Calculated properties

With optB86b-vdW, we obtain for LuCl2F in Immm a calculated minimum vertical gap of the isolated monolayer minus its band gap of 0.19 eV, an ionisation energy of a free-standing layer of 8.32 eV, a vacuum level difference across the freestanding monolayer of 0.00 eV, a calculated bulk-to-monolayer band-gap widening of 0.39 eV and an areal magnetization of an isolated monolayer of 0 μB per nm². Calculations on Ge3HS5Cl in P1 with r²SCAN+D4 yield a calculated minimum vertical gap of the isolated monolayer minus its band gap of 0.00 eV, an ionisation energy of a free-standing layer of 6.66 eV, a vacuum level difference across the freestanding monolayer of 0.91 eV, a calculated bulk-to-monolayer band-gap widening of 0.11 eV and an areal magnetization of an isolated monolayer of 0 μB per nm². Calculations on calcium sulfhydrate in P-3m1 (orbitals: Ca H S) with r²SCAN+rVV10 yield a calculated minimum vertical gap of the isolated monolayer minus its band gap of 0.22 eV, an ionisation energy of a free-standing layer of 5.39 eV, a vacuum level difference across the freestanding monolayer of 0.00 eV, a calculated bulk-to-monolayer band-gap widening of 0.57 eV and an areal magnetization of an isolated monolayer of 0 μB per nm². Calculations on Li2CuTaSe4 in I222 with vdW-DF-cx yield a calculated minimum vertical gap of the isolated monolayer minus its band gap of 0.13 eV, an ionisation energy of a free-standing layer of 5.91 eV, a vacuum level difference across the freestanding monolayer of 0.00 eV, a calculated bulk-to-monolayer band-gap widening of 0.36 eV and an areal magnetization of an isolated monolayer of 0 μB per nm². Calculations on brucite Mg(OH)2 in P-3m1 with r²SCAN+rVV10 yield a calculated minimum vertical gap of the isolated monolayer minus its band gap of 0.00 eV, an ionisation energy of a free-standing layer of 4.80 eV, a vacuum level difference across the freestanding monolayer of 0.00 eV, a calculated bulk-to-monolayer band-gap widening of -1.19 eV and an areal magnetization of an isolated monolayer of 0 μB per nm². With r²SCAN+rVV10, we obtain for PdSeS in Cc a calculated minimum vertical gap of the isolated monolayer minus its band gap of 0.20 eV, an ionisation energy of a free-standing layer of 5.70 eV, a vacuum level difference across the freestanding monolayer of 0.37 eV, a calculated bulk-to-monolayer band-gap widening of 0.49 eV and an areal magnetization of an isolated monolayer of 0 μB per nm². With rev-vdW-DF2, we obtain for HgCdOCl2 in P3m1 a calculated minimum vertical gap of the isolated monolayer minus its band gap of 0.00 eV, an ionisation energy of a free-standing layer of 7.63 eV, a vacuum level difference across the freestanding monolayer of 0.34 eV, a calculated bulk-to-monolayer band-gap widening of 0.31 eV and an areal magnetization of an isolated monolayer of 0 μB per nm². Calculations on CsRbO in R-3m with rev-vdW-DF2 yield a calculated minimum vertical gap of the isolated monolayer minus its band gap of 0.35 eV, an ionisation energy of a free-standing layer of 2.00 eV, a vacuum level difference across the freestanding monolayer of 0.34 eV, a calculated bulk-to-monolayer band-gap widening of -0.53 eV and an areal magnetization of an isolated monolayer of 0 μB per nm². Calculations on 2H-molybdenum(IV) selenide in P6_3/mmc with r²SCAN+D4 yield a calculated minimum vertical gap of the isolated monolayer minus its band gap of 0.00 eV, an ionisation energy of a free-standing layer of 5.55 eV, a vacuum level difference across the freestanding monolayer of 0.00 eV, a calculated bulk-to-monolayer band-gap widening of 0.56 eV and an areal magnetization of an isolated monolayer of 0 μB per nm². Calculations on rubidium(I) oxide in R-3m with vdW-DF3-opt2 yield a calculated minimum vertical gap of the isolated monolayer minus its band gap of 0.31 eV, an ionisation energy of a free-standing layer of 1.91 eV, a vacuum level difference across the freestanding monolayer of 0.00 eV, a calculated bulk-to-monolayer band-gap widening of -0.47 eV and an areal magnetization of an isolated monolayer of 0 μB per nm². With r²SCAN+rVV10, we obtain for monoamminelithium chloride in Cmc2_1 a calculated minimum vertical gap of the isolated monolayer minus its band gap of 0.00 eV, an ionisation energy of a free-standing layer of 5.94 eV, a vacuum level difference across the freestanding monolayer of 0.00 eV, a calculated bulk-to-monolayer band-gap widening of -0.21 eV and an areal magnetization of an isolated monolayer of 0 μB per nm². Calculations on PbBi2Se4 in R-3m with r²SCAN+rVV10 yield a calculated minimum vertical gap of the isolated monolayer minus its band gap of 0.19 eV, an ionisation energy of a free-standing layer of 6.16 eV, a vacuum level difference across the freestanding monolayer of 0.00 eV, a calculated bulk-to-monolayer band-gap widening of 0.49 eV and an areal magnetization of an isolated monolayer of 0 μB per nm². With r²SCAN+rVV10, we obtain for GdBrCl in R3m a calculated minimum vertical gap of the isolated monolayer minus its band gap of 0.78 eV, an ionisation energy of a free-standing layer of 4.52 eV, a vacuum level difference across the freestanding monolayer of 0.09 eV, a calculated bulk-to-monolayer band-gap widening of 0.30 eV and an areal magnetization of an isolated monolayer of 64.1 μB per nm². Calculations on rhombohedral yttrium oxide chloride with optB86b-vdW yield a calculated minimum vertical gap of the isolated monolayer minus its band gap of 0.35 eV, an ionisation energy of a free-standing layer of 8.07 eV, a vacuum level difference across the freestanding monolayer of 0.00 eV, a calculated bulk-to-monolayer band-gap widening of 0.12 eV and an areal magnetization of an isolated monolayer of 0 μB per nm². With rev-vdW-DF2, we obtain for GeNCl in Pca2_1 a calculated minimum vertical gap of the isolated monolayer minus its band gap of 0.00 eV, an ionisation energy of a free-standing layer of 7.56 eV, a vacuum level difference across the freestanding monolayer of 0.00 eV, a calculated bulk-to-monolayer band-gap widening of 0.16 eV and an areal magnetization of an isolated monolayer of 0 μB per nm². With r²SCAN+rVV10, we obtain for RhTeCl in P6_3/mmc a calculated minimum vertical gap of the isolated monolayer minus its band gap of 0.14 eV, an ionisation energy of a free-standing layer of 6.36 eV, a vacuum level difference across the freestanding monolayer of 1.32 eV, a calculated bulk-to-monolayer band-gap widening of 0.82 eV and an areal magnetization of an isolated monolayer of 0 μB per nm². With r²SCAN+rVV10, we obtain for zinc hexathiohypodiphosphate in C2/m a calculated minimum vertical gap of the isolated monolayer minus its band gap of 0.23 eV, an ionisation energy of a free-standing layer of 6.34 eV, a vacuum level difference across the freestanding monolayer of 0.00 eV, a calculated bulk-to-monolayer band-gap widening of 0.21 eV and an areal magnetization of an isolated monolayer of 0 μB per nm². Calculations on magnesium sulphite in R-3 with vdW-DF3-opt2 yield a calculated minimum vertical gap of the isolated monolayer minus its band gap of 0.20 eV, an ionisation energy of a free-standing layer of 6.56 eV, a vacuum level difference across the freestanding monolayer of 0.00 eV, a calculated bulk-to-monolayer band-gap widening of 0.60 eV and an areal magnetization of an isolated monolayer of 0 μB per nm². With r²SCAN+rVV10, we obtain for K3Li2Be6F17 in R3 (orbitals: Be F K Li) a calculated minimum vertical gap of the isolated monolayer minus its band gap of 0.07 eV, an ionisation energy of a free-standing layer of 9.69 eV, a vacuum level difference across the freestanding monolayer of 0.00 eV, a calculated bulk-to-monolayer band-gap widening of 0.02 eV and an areal magnetization of an isolated monolayer of 0 μB per nm². Calculations on Zr2Te3Cl4 in Cm with r²SCAN+rVV10 yield a calculated minimum vertical gap of the isolated monolayer minus its band gap of 0.00 eV, an ionisation energy of a free-standing layer of 6.07 eV, a vacuum level difference across the freestanding monolayer of 0.55 eV, a calculated bulk-to-monolayer band-gap widening of 0.35 eV and an areal magnetization of an isolated monolayer of 0 μB per nm². Calculations on TlTe in R3m with vdW-DF-cx yield a calculated minimum vertical gap of the isolated monolayer minus its band gap of 0.08 eV, an ionisation energy of a free-standing layer of 5.52 eV, a vacuum level difference across the freestanding monolayer of 0.00 eV, a calculated bulk-to-monolayer band-gap widening of 0.74 eV and an areal magnetization of an isolated monolayer of 0 μB per nm². With r²SCAN+rVV10, we obtain for Li2MgF4 in R-3m a calculated minimum vertical gap of the isolated monolayer minus its band gap of 0.14 eV, an ionisation energy of a free-standing layer of 8.53 eV, a vacuum level difference across the freestanding monolayer of 0.00 eV, a calculated bulk-to-monolayer band-gap widening of 0.21 eV and an areal magnetization of an isolated monolayer of 0 μB per nm². With r²SCAN+rVV10, we obtain for Lu2Bi2Hf3S12 in C2/m a calculated minimum vertical gap of the isolated monolayer minus its band gap of 0.03 eV, an ionisation energy of a free-standing layer of 6.36 eV, a vacuum level difference across the freestanding monolayer of 0.00 eV, a calculated bulk-to-monolayer band-gap widening of 0.49 eV and an areal magnetization of an isolated monolayer of 0 μB per nm². Calculations on NbSeCl in P-3m1 with vdW-DF-cx yield a calculated minimum vertical gap of the isolated monolayer minus its band gap of 0.33 eV, an ionisation energy of a free-standing layer of 4.87 eV, a vacuum level difference across the freestanding monolayer of 1.16 eV, a calculated bulk-to-monolayer band-gap widening of 1.27 eV and an areal magnetization of an isolated monolayer of 0 μB per nm².